Computed values

With r2SCAN+rVV10, we obtain for Ba2As (I4/mmm) a net magnetic moment μ of 0.00 μB per atom.

With r2SCAN, we obtain for KClF6 (R-3m) a net magnetic moment μ of 0.00 μB per atom.

With r2SCAN+rVV10, we obtain for BeGaPTe (P3m1) a net magnetic moment μ of 0.00 μB per atom.

With PBE, we obtain for BaPt (Cmcm) a net magnetic moment μ of 0.00 μB per atom.